Calculated properties

Task: estimate the ωB97X-D3(BJ) result for the reactant complex of the gas-phase reaction Mo((CH3)3CN)2(N(CH3)2)2 + SiH3OH → Mo((CH3)3CNH)((CH3)3CN)(N(CH3)2)2(OSiH3) (singlet; second reactant: a molecular model of a lone silanol, in its smallest model; surface modeled: silica).
Answer: r(H–O) of the scissile bond 0.99 Å, MBO(H–O) for the bond broken during the reaction 0.83, separation of the molybdenum and oxygen atoms between which the reaction forms a bond 3.72 Å, Mo-O Mayer bond order (bond formed by the reaction) 0.05, separation of the hydrogen and nitrogen atoms between which the reaction forms a bond 3.03 Å and H-N Mayer bond order (bond formed by the reaction) 0.00

Q: What does ωB97X-D3(BJ) give for the reactant complex of the gas-phase protolysis MoO2(acac)2 + H2O2 → MoO2(acac)(OOH) + Hacac (singlet; Hacac: acetylacetone (enol), acac: acetylacetonate)?
A: The separation of the hydrogen and oxygen atoms between which the reaction forms a bond is 1.93 Å and the H-O Mayer bond order (bond formed by the reaction) is 0.04.